F2 H4 N2 Sn1 (C2/m), electrons in the conduction band | r2SCAN with spin–orbit coupling | Seebeck coefficient S at T = 900 K and doping concentration 1e+18 cm⁻³ -528 uV/K | Seebeck coefficient S at T = 900 K and doping concentration 1e+19 cm⁻³ -332 uV/K | Seebeck coefficient S at T = 900 K and doping concentration 1e+20 cm⁻³ -151 uV/K
O2 Se2 Sn1 Sr2 (C2/m), electrons in the conduction band | r2SCAN with spin–orbit coupling | Seebeck coefficient S at T = 900 K and doping concentration 1e+18 cm⁻³ -762 uV/K | Seebeck coefficient S at T = 900 K and doping concentration 1e+19 cm⁻³ -564 uV/K | Seebeck coefficient S at T = 900 K and doping concentration 1e+20 cm⁻³ -366 uV/K | Seebeck coefficient S at T = 900 K and doping concentration 1e+21 cm⁻³ -174 uV/K
beta-PtO2 (Pnnm), electrons | r2SCAN with spin–orbit coupling (remark: The undoped crystal's own electrons and holes change the coefficient by 10 μV/K or more up to 10¹⁸ per cm³ at 600 K and up to 10²⁰ at 900 K, and the second set's often at heavier doping and lower temperature too. Those values hang on the gap, and on giving electrons and holes the same relaxation time. r2SCAN usually makes a gap too narrow. HSE06 gives these bands a gap of 2.04 eV) | Seebeck coefficient S at T = 900 K and doping concentration 1e+18 cm⁻³ -132 uV/K | Seebeck coefficient S at T = 900 K and doping concentration 1e+19 cm⁻³ -336 uV/K | Seebeck coefficient S at T = 900 K and doping concentration 1e+20 cm⁻³ -462 uV/K | Seebeck coefficient S at T = 900 K and doping concentration 1e+21 cm⁻³ -274 uV/K
Cs2 Ge2 Hg3 S8 (P-1), holes in the valence band | HSE06 with spin–orbit coupling | Seebeck coefficient S at T = 900 K and doping concentration 1e+18 cm⁻³ 766 uV/K | Seebeck coefficient S at T = 900 K and doping concentration 1e+19 cm⁻³ 568 uV/K | Seebeck coefficient S at T = 900 K and doping concentration 1e+20 cm⁻³ 370 uV/K | Seebeck coefficient S at T = 900 K and doping concentration 1e+21 cm⁻³ 172 uV/K
As4 Hf1 Ni3 Pd1 Zr2 (Pm), electrons in the conduction band | r2SCAN with spin–orbit coupling (remark: The undoped crystal's own electrons and holes change the coefficient by 10 μV/K or more up to 10²¹ per cm³ at 300 K, up to 10²¹ at 600 K and up to 10²¹ at 900 K, and the second set's often at heavier doping and lower temperature too. Those values hang on the overlap, and on giving electrons and holes the same relaxation time. r2SCAN can close a real gap. HSE06 gives these bands no gap) | Seebeck coefficient S at T = 900 K and doping concentration 1e+18 cm⁻³ -16 uV/K | Seebeck coefficient S at T = 900 K and doping concentration 1e+19 cm⁻³ -16 uV/K | Seebeck coefficient S at T = 900 K and doping concentration 1e+20 cm⁻³ -18 uV/K | Seebeck coefficient S at T = 900 K and doping concentration 1e+21 cm⁻³ -39 uV/K
Na1 O5 P1 Te1 (P-1), holes in the valence band | r2SCAN with spin–orbit coupling | Seebeck coefficient S at T = 900 K and doping concentration 1e+18 cm⁻³ 762 uV/K | Seebeck coefficient S at T = 900 K and doping concentration 1e+19 cm⁻³ 564 uV/K | Seebeck coefficient S at T = 900 K and doping concentration 1e+20 cm⁻³ 366 uV/K | Seebeck coefficient S at T = 900 K and doping concentration 1e+21 cm⁻³ 169 uV/K
GeSi2O6 (C2/c), electrons | r2SCAN with spin–orbit coupling | Seebeck coefficient S at T = 900 K and doping concentration 1e+18 cm⁻³ -561 uV/K | Seebeck coefficient S at T = 900 K and doping concentration 1e+19 cm⁻³ -364 uV/K | Seebeck coefficient S at T = 900 K and doping concentration 1e+20 cm⁻³ -178 uV/K
Ba4 Bi2 O1 (P2$_{1}$/m), electrons in the conduction band | HSE06 with spin–orbit coupling | Seebeck coefficient S at T = 900 K and doping concentration 1e+18 cm⁻³ -324 uV/K | Seebeck coefficient S at T = 900 K and doping concentration 1e+19 cm⁻³ -297 uV/K | Seebeck coefficient S at T = 900 K and doping concentration 1e+20 cm⁻³ -158 uV/K | Seebeck coefficient S at T = 900 K and doping concentration 1e+21 cm⁻³ -56 uV/K